DFT results

## tetragonal In3Sb2As (I4/mmm, #139), +0.8% strain applied along the [110] axis
MS-PBEl results
calculated band gap: 0.0 eV